{"compound": "removal of NH₂ from gaseous GeH₃(NH₂) to leave GeH₃", "method": "PBE0-D3(BJ)//ωB97X-D3(BJ)", "remark": "not checked against measurements", "0 K bond dissociation energy [eV]": 3.43}
{"compound": "gaseous Cu(O2CH)2", "system": "name: bis(formato)copper", "method": "ωB97X-D3(BJ)", "ZPVE [eV]": 1.313}
{"compound": "a-InGaZnO₄ (cooling rate 3 K/ps)", "system": "In atom (neighbours O at 2.05, 2.12, 2.18, 2.19 and 2.22 Å; nearest metal Zn at 3.06 Å; 4.6 Å from the defect) at an O vacancy holding one H (charge 0; as H on metal; the missing O was bonded to 3 In; nearest metals In at 2.1 Å, In at 2.1 Å, In at 2.2 Å, Zn at 2.9 Å and Ga at 3.5 Å)", "method": "r²SCAN", "remark": "not checked against measurements; a learned potential made the glass; it may ionize in a larger cell; this method's Ga and In couplings were 30 to 70% too small in two measured radicals; the isotropic part lacks core polarization; this form is never the stable one in HSE06", "isotropic hyperfine parameter a for In-115 [MHz]": 183, "weakest principal hyperfine coupling to the indium-115 nucleus [MHz]": 179, "¹¹⁵In hyperfine coupling tensor principal component (intermediate in magnitude) [MHz]": 179, "largest-magnitude principal value of the ¹¹⁵In hyperfine tensor [MHz]": 191}
{"compound": "Si-Si bond oxidation in an aqueous medium with HO₂⁻ as the oxidant (silicon represented by a Si(OH)F₂-SiH₃ cluster)", "system": "3 more waters included explicitly, 1 mol dm⁻³ etchant, oxidation proceeds stepwise", "method": "r2SCAN-D4/SMD//B3LYP-D4", "remark": "this method missed its lab check", "maximum Gibbs energy rise from the reactants or any minimum to a later transition state at 25 °C [kJ mol⁻¹]": 27.1, "log10(k_Eyring/s⁻¹) per bond at 25 °C with 1 mol/L etchant": 8.0}
{"compound": "α-cristobalite SiO₂(101) surface with 4.9 single silanol groups per nm²", "system": "band of the Si-O stretch of O bonded to Hf and Si (mixed with the Hf-O stretch of O bonded to Hf and Si; one mode per cell) at the reacting site before the step Hf-O-H* + SiH3(NiPr2) → Hf-O-SiH3* + HNiPr2 (earlier: HfCl4 binds at O-H and loses Cl as HCl, then H2O replaces the grafted group's Cl with OH, releasing HCl (three times)), simulation cell of 1.6 nm²", "method": "rev-vdW-DF2", "mean length of the bonds involved in the stretch [Å]": 1.621}
{"compound": "clean Si(001)-(2×1) surface, εxx = εyy = −3.0%", "system": "reaction N (adatom) + Si (top layer) → N (top layer) + Si (adatom) (an adatom's exchange into the top layer), surface supercell of 2.22 nm²", "method": "transition-state theory on RPBE//r2SCAN+rVV10", "remark": "not checked against measurements", "log₁₀ of the first-order rate constant for barrier crossing at 400 °C, in s⁻¹": 6.6, "log₁₀ of the first-order rate constant for barrier crossing at 600 °C, in s⁻¹": 8.0, "log₁₀ of the first-order rate constant for barrier crossing at 800 °C, in s⁻¹": 8.9, "log₁₀ of the first-order rate constant for barrier crossing at 1000 °C, in s⁻¹": 9.6}
{"compound": "one Pd atom on a perfect, vacancy-free 1T-PtSe₂ ML sheet (freestanding)", "method": "rev-vdW-DF2 on r2SCAN+rVV10 geometries", "remark": "the same calculation in r2SCAN+rVV10 missed its lab check; may not be converged", "ETS − E_free atom for penetration through the sheet [eV]": -0.30}
{"compound": "gallium(III) arsenide", "system": "(Si_Ga–V_As) defect complex, charge 0, atom: Si with 3 As at 2.45 to 2.46 Å, part of the defect", "method": "HSE06 ΔSCF on r2SCAN geometries", "remark": "such values missed their lab check; one k-point can split like atoms by about 0.3 eV; the frozen core may make Si's shifts 10 to 20% too large", "Si 2p XPS chemical shift vs. Si on the Ga site (q = +1) [eV]": -1.45}